Computed values

Ge5C3 (P3m1, #156), pressure: 4 GPa | r2SCAN meta-GGA | density of states within about 0.2 eV of the Fermi level 0.304 states/eV per atom